AlAgY (C2/m) was studied in PBEsol, where its volume per atom equals 20.9 Å^3/atom. Within PBEsol, Cs2ZrClBr5 (I4mm) is found to have a volume per atom of 34.3 Å^3/atom.